First-principles data

At the r2SCAN meta-GGA level, RbErO2 (space group R-3m) shows an E_form of -3.01 eV/atom.